Calculated properties

Calculations on an O atom (bonded to 1 In and 2 Ga; 2.63 Å from the defect) at interstitial H (charge -1; as a hydroxyl; nearest metals Zn at 2.3 Å, Zn at 2.5 Å, Ga at 2.6 Å, Ga at 2.6 Å and Zn at 2.7 Å) in amorphous In-Ga-Zn oxide (In:Ga:Zn = 1:3:6) with r2SCAN (remark: not checked against measurements; a learned potential made the glass; it may ionize in a larger cell; metals trap two of the electrons, and in HSE06 such forms are almost never as stable as charge +1; without the cell's charged background, about 0.2 eV higher per unit of positive charge; with the core hole its sign may differ) yield an initial-state O 1s core-level shift (CLS) from the mean O binding energy in the defect-free film of -0.09 eV and a change in the atom's initial-state O 1s binding energy on introducing the defect of 0.02 eV.
With r2SCAN on r2SCAN+rVV10 geometries, we obtain for a C atom (in C4F5; bonded to 2 F and 2 C) of reacted octafluorocyclobutane (split into C4F5 (on N and Si) and 3 × F (on Si)) on bare (0001) face of beta-Si3N4 (adsorbed at an areal density of 0.67/nm²) (remark: the surface is metastable, as it has a lower form; other products may be lower; less sure, as electrons probably drifted into a level that the hole pulls down) a Bader atomic charge q(C) in the core-hole final state, hole charge counted of 0.09 e and a core-hole-induced increase in the adsorbate's Bader electron count (overestimates CT) of 0.54.
With rev-vdW-DF2, we obtain for subsurface interstitial P under the Si-terminated NbSi2(10-12) surface (1.0 P atoms/nm², most stable site 2.15 to 4.3 Å deep) (remark: this method missed its lab check on pure metals; metastable, as a structure with a displaced host atom lies over 1 eV lower) an energy change on absorbing one phosphorus atom from PH3 gas, leaving 3/2 H2 in the gas phase (negative if energy is released) of 2.33 eV and an energy relative to adsorbed P of 3.81 eV.
Calculations on Mn on Al's site in GaAl3P4 in P-43m (an ordered alloy) with HSE06 (remark: less sure for a partly filled d or f shell; this method missed its lab check) yield a trap level E_t − E_v (+/0) of 0.18 eV, a trap depth E_c − E_t (+/0) of 2.13 eV, a trap level E_t − E_v (0/-) of 0.52 eV and a trap depth E_c − E_t (0/-) of 1.79 eV.
Calculations on Bi on Si's site in Pd2Si in P-62m (the lowest of the inequivalent sites) with r2SCAN yield a Bader charge on Bi of 0.55 e, a Bi site moment, m(Bi) of 0 μ_B, a relaxation volume of 15.3 Å3 and a d_min(Bi-Pd) of 2.61 angstrom.
With r2SCAN+rVV10, we obtain for a Pt(As) center in alpha-arsenic telluride (4i lattice site, nearest-neighbour shell of 6 Te atoms, mean separation 2.87 Å) (remark: this charge state isn't settled) a platinum Bader net charge at a total defect charge of -1 of -0.38 e.
With HSE06-D3(BJ), we obtain for the band of the O-H stretch of weakly hydrogen-bonded OH bonded to Si (2 modes per cell) at the reacting site after the step O-H* + SiMe3(NMe2) → O-SiMe3* + HNMe2 on α-cristobalite SiO2(101) surface with 4.9 single silanol groups per nm² (1.6 nm² surface cell) (remark: not checked against measurements; the product may have lower forms) an I_IR per cell (E ⊥ surface) of 91 km/mol.
With DLPNO-CCSD(T)/CBS//B3LYP-D4 plus ωB97M-V/SMD solvation, we obtain for the aqueous oxidation of the Si-Si bond of SiH(NH2)2-SiH3 (a cluster model of silicon-rich nitride) by H2O2 (3 additional explicit water molecules, 1 M etchant, stepwise oxidation) (remark: this method missed its lab check; the change with temperature is unreliable; rough, as its top isn't a saddle) a log10 of the per-bond transition state theory rate in s⁻¹ at 80 °C in 1 M etchant of 1.5.
With r2SCAN, we obtain for a F(i) center in cubic cobalt disilicide (CoSi2) in Fm-3m (one host Co atom pushed out of its lattice position) a relaxation volume in a 192-site supercell of 11.6 Å3, a d_min(defect–Si) of 1.87 angstrom and a Bader charge of the F defect atom of -0.99 e.
With TASK on r2SCAN geometries, we obtain for InGaZnO4 (R3m) containing 1.4×10²¹ cm⁻³ of Sb_Ga defects (11.1% of Ga sites) (Ga/Zn layer-ordered crystal, periodic neutral dopants on C_s sites, pristine r2SCAN cell, no SOC) (remark: not checked against measurements; another form is close in energy, and other methods may prefer it) a calculated average in-gap impurity band energy relative to the VBM of 1.89 eV, a calculated bottom of the impurity band in the band gap, measured from the valence band maximum of 1.51 eV, a calculated highest energy of the in-gap dopant band relative to the VB edge of 1.99 eV, an occupied fraction of the impurity-derived gap states of 100 %, a Sb character of the in-gap impurity band of 32 % and a weight on the first coordination shell of Sb of the impurity band (IB) within the bandgap of 49 %.
With HISS, we obtain for a substitutional vanadium impurity at the Al site in aluminum nitride (AlN) (M_tot = 1 μ_B at q = +1, M_tot = 2 μ_B at q = 0) (remark: this method missed its lab check) a trap level E_t − E_v (+/0) of 2.40 eV and a trap depth E_c − E_t (+/0) of 4.22 eV.
Calculations on neutral hydrolysis of the Si–O bond in the Ti silicate model cluster SiF3-OTi(OH)3 in water (microsolvated by 3 additional waters, in pure water, associative channel) with r2SCAN-D4/SMD//B3LYP-D4 (remark: this method missed its lab check; the change with temperature is unreliable; the vibrations don't confirm a saddle; the metal has fewer neighbors than in many solids, so may react far more easily than its film; the metal may hold too few waters; forms with a further bridge, which can be much lower, were left out) yield a log10 of the Eyring rate constant per bond (s⁻¹) in pure water at 80 °C of 6.3 and a log10 of the Eyring rate constant per bond (s⁻¹) in pure water at 160 °C of 6.3.
Calculations on a Ga DB backed by three N atoms near the interface of SiO2 with the polar faces of Al0.25Ga0.75N (0.6 Å into the Al0.25Ga0.75N from interface 1, the metal face, (0001), of Al0.25Ga0.75N against SiO2, total charge 0, reaction: among the atoms of Ga-Cl + H2O, a step that breaks Al-Cl and forms Al-O) with r2SCAN+rVV10 (remark: one path at one site in one model; may include a change elsewhere in the stack; not checked against measurements) yield an energy of the reaction end point, taking the isolated charge-neutral passivated site plus H2O(g) as zero of -1.76 eV.
With r2SCAN+rVV10, we obtain for the reaction NH3(g) → N(surface) + 3/2 H2(g) on Nb(110) slab, initially bare, with N surface coverage of 3.3 atoms per square nanometre (0.92 nm² supercell) (remark: this method missed its lab check) an average reaction energy from zero to this coverage of -2.12 eV.
Calculations on the Au(Si)–Ge(Si) center in silicon (Si) (charge +1, spin 1, about Cs symmetry, nucleus: Si with 3 Si at 2.34 to 2.36 Å and 1 Au at 2.43 Å, 2.43 Å from the atom with the most spin) with HSE06 (remark: the ground state is unsure; the isotropic part lacks core polarization) yield a weakest principal silicon-29 hyperfine coupling of -26.6 MHz, a ²⁹Si hyperfine parameter A_2 (principal values ordered by magnitude) of -27.5 MHz and a ²⁹Si HF tensor principal value A_ii (largest in magnitude) of -77.0 MHz.
With r2SCAN ΔSCF, we obtain for a Zn atom (neighbours O at 1.93, 1.93, 1.96 and 2.08 Å; nearest metal In at 2.95 Å; 2.21 Å from the defect) at an O vacancy (charge +2; the missing O was bonded to 3 In and 1 Zn; nearest metals In at 2.0 Å, Zn at 2.2 Å, In at 2.2 Å, In at 2.9 Å and Zn at 3.1 Å) in amorphous In-Ga-Zn oxide (In:Ga:Zn = 10:1:1) (remark: not checked against measurements; a learned potential made the glass; includes a lasting rearrangement of the glass; without the cell's charged background, about 0.2 eV higher per unit of positive charge) a core-electron binding energy shift ΔCEBE of Zn 2p from the Zn mean in the defect-free film of 0.25 eV.
Calculations on an Al atom (bonded to 4 O at 1.74 to 1.85 Å; 3.2 Å from the defect's centre; 1.0 Å into the amorphous Al2O3 from the interface) at an O vacancy with added H (charge +3; 0.4 Å into the amorphous InGaZnO4 from the interface) in a stack of a-Al2O3-coated a-InGaZnO4 with r2SCAN ΔSCF on HSE06 geometries (remark: atoms' shifts narrowly missed their lab check; one small model of the interface; includes a wider rearrangement of the stack; an unsure alignment; atoms move off their sites; the passivant doesn't stay bonded at the defect; the frozen core made Al's shifts 12% off in test molecules) yield an Al 2p binding energy shift relative to the average inside the defect-free amorphous Al2O3 of 1.38 eV.
With harmonic transition-state theory on optB88-vdW//rev-vdW-DF2, we obtain for cyclo[C(O)CH2CH2CHCHCH2CH2CH]* → cyclo[C(O)CH2CH2CCHCH2CH2CH]* + H* on Pt(111) (remark: the same calculation in rev-vdW-DF2 missed its lab check on barriers) a log10 of the rate constant of the forward reaction in s⁻¹ at 200 °C of 6.1, a log10 of the rate constant of the forward reaction in s⁻¹ at 300 °C of 7.4, a log10 of the rate constant of the forward reaction in s⁻¹ at 400 °C of 8.3 and a common logarithm of the rate constant of the back reaction in s⁻¹ per site, at 300 °C and unit coverages of 6.7.
With CCSD(T)//ωB97X-D3(BJ), we obtain for the gas-phase dissociative ionization e⁻ + Ti(NMe2) → Ti + NMe2⁺ (rearranged) + 2 e⁻ (remark: not checked against measurements; a ground state's spin is unsure) a reaction threshold energy from thermochemistry at 0 K of 8.55 eV.
With r2SCAN+rVV10, we obtain for a shorted FeCAP made of (001)-oriented Pca21 Hf0.5Zr0.5O2 and Pd(110) electrodes (8 cation planes thick, ordered alloy, fcc Pd strained to fit the film, abrupt single-domain model, polarization relative to cubic fluorite, at the interface P points away from) (remark: not checked against measurements; an electrode reconstructed) an area-normalised count of contacts from film hafnium to electrode palladium of 10.1 per nm², a shortest contact distance between film Hf and electrode Pd atoms of 3.43 angstrom and an average Hf(film)–Pd(electrode) contact distance of 3.59 angstrom.
With rev-vdW-DF2, we obtain for H* on Al/Ni-terminated NiAl(110) bearing 14.9 H* per nm² (supercell area of 0.94 nm²) (remark: the layer rearranges into a higher form than its reference, and a lower one may exist) a d_min(H–Ni), adsorbate H to surface Ni of 1.70 angstrom and a d_min(H–Al), adsorbate H to surface Al of 1.99 angstrom.
With r2SCAN+rVV10//rev-vdW-DF2, we obtain for Ta(CH3O)5(NH2)* → Ta(CH3O)5(NH)* + H* on the N-terminated ε-TaN(10-11) surface (remark: the same calculation in rev-vdW-DF2 missed its lab check) an activation energy from the adsorbed reactant of 1.29 eV.
Calculations on *SiBr3I → *SiBr2I + *Br on Mo5Si3(110) (Si-terminated) with r2SCAN+rVV10//rev-vdW-DF2 (remark: not checked against measurements) yield an energy of reaction with all species adsorbed separately of -1.76 eV.
With PBE0-D3(BJ) on r2SCAN+rVV10 geometries, we obtain for one triplet O2 molecule in Zr2Al2O7 with an amorphous structure (diffusion bottleneck in a single cell, its center 1.18 Å from the closest atom of the guest-free glass, closest contact d(O–Al) = 1.89 Å) (remark: not checked against measurements; a learned potential made the glass; bonds of the glass change; the search can miss sites where the gas takes an electron or reacts; for the intact gas, which may also react with the glass; the gas is partly an ion, which semilocal DFT favours; some of the gas's spin passes to the glass; a lower path may be missing) a permeation barrier (highest point on the lowest-barrier path through the glass, relative to the free gas) of 5.52 eV and a percolation barrier for diffusion through the glass, measured from the deepest site of 3.71 eV.